Simulation summary

[DFT-LDA] Ti2NbN3 (I4/mmm, No. 139): density of states within about 0.4 eV of the Fermi level = 0.422 states/eV per atom
[DFT (PBEsol)] AuCuSn2 (P-6m2), neutral Sn vacancy (next to 6 Au), 32-atom cell: density of states within about 0.4 eV of the Fermi level = 0.352 states/eV per atom
[r2SCAN meta-GGA] Ta2NbN3 (P-6), Zr substituting for Ta (3-fold site), 25% Zr: density of states within about 0.4 eV of the Fermi level = 0.132 states/eV per atom
[DFT (PBE)] ZnSiAs2 (R3m): density of states within about 0.4 eV of the Fermi level = 0.174 states/eV per atom
[DFT (PBEsol)] CoCuAl4 (P4/mmm, No. 123), neutral Al-on-Cu antisite, supercell of 24 atoms: density of states within about 0.4 eV of the Fermi level = 0.442 states/eV per atom
[r2SCAN meta-GGA] InBP2 (R3m, No. 160): density of states within about 0.4 eV of the Fermi level = 0.065 states/eV per atom
[r2SCAN meta-GGA] SnSi4C3Ge2 (R3m, No. 160), substitutional As on the Ge site (site 1 of 2), 1 of 8 replaced: density of states within about 0.4 eV of the Fermi level = 0.129 states/eV per atom
[DFT (PBE)] Co3Ni2Si10 (P-1, No. 2), substitutional Fe on the Ni site, 1 of 4 replaced: density of states within about 0.4 eV of the Fermi level = 0.282 states/eV per atom
[DFT (PBE)] HfWO5 (Pm, No. 6), substitutional N on the O site (site 3 of 5), doped with 20% nitrogen, biaxially strained by +2% in the ordered crystal's own (100) plane (remark: doubtful): density of states within about 0.4 eV of the Fermi level = 0.517 states/eV per atom
[DFT (PBE)] CoAl3 (Pm-3m, No. 221), substitutional Ni on the Co site, 25% Ni-doped: density of states within about 0.4 eV of the Fermi level = 0.419 states/eV per atom
[DFT (PBE)] SrIr2 (Fd-3m): density of states within about 0.4 eV of the Fermi level = 1.002 states/eV per atom
[DFT (PBEsol)] WMoGeSi3 (P4mm, No. 99), neutral Ge vacancy defect, supercell of 24 atoms: density of states within about 0.4 eV of the Fermi level = 0.366 states/eV per atom
[r2SCAN meta-GGA] In5GaAs2N4 (Cm, No. 8): density of states within about 0.4 eV of the Fermi level = 0.046 states/eV per atom
[r2SCAN meta-GGA] GaAlNAs (Pmm2, No. 25), substitutional C on the N site, 25% C-doped: density of states within about 0.4 eV of the Fermi level = 0.150 states/eV per atom
[DFT (PBE)] PtCu3 (Pm-3m), Pb substituting for Pt, 12.5% Pb: density of states within about 0.4 eV of the Fermi level = 0.315 states/eV per atom
[r2SCAN meta-GGA] W3MoS4Te4 (Pm), neutral H interstitial, 24-atom cell: density of states within about 0.4 eV of the Fermi level = 0.258 states/eV per atom